First-principles data

GFN1-xTB (tight binding) gives NbSe2 [P6_3mc, #186] (+1% uniaxial strain along [11-20]) a calculated bandgap energy of 0.00 eV. Experimentally, unstrained NbSe2 (trigonal prismatic polymorph) has a band gap of 0 eV (a metal, no gap). M05 predicts that Ga6NAs5 [P3m1, #156] has a calculated bandgap energy of 0.70 eV. PBEsol predicts that Mg4IrPdIn2 [P-6m2, #187] has a calculated bandgap energy of 0.00 eV. TM predicts that ReNi5Al [P4/mmm, #123] (on the lattice of MnNi5Al) has a calculated bandgap energy of 0.00 eV. HSE06 predicts that La3Pt2Ge2 [Immm, #71] has a calculated bandgap energy of 0.00 eV. optB88-vdW gives Ba5YC6 [C2/m] a calculated bandgap energy of 0.00 eV. r2SCAN predicts that TiFeNi2 [I4/mmm] (on the lattice of TiFePt2) (remark: doubtful) has a calculated bandgap energy of 0.00 eV. HSE06 gives Ni2ZnSn4 [R-3m, #166] a calculated bandgap energy of 0.00 eV. HSE06 gives K3AlF6 [Fm-3m, #225] (+2% biaxial strain in the (001) plane) a calculated bandgap energy of 8.35 eV. r2SCAN predicts that K2SiAsP [Ima2, #46] has a calculated bandgap energy of 1.42 eV. WC gives Sr2TiPtO6 [Fm-3m, #225] a calculated bandgap energy of 1.06 eV. mTASK predicts that CdHfF6 [P4/mmm, #123] (P4/mmm order with 33% unlike pairs) has a calculated bandgap energy of 0.92 eV.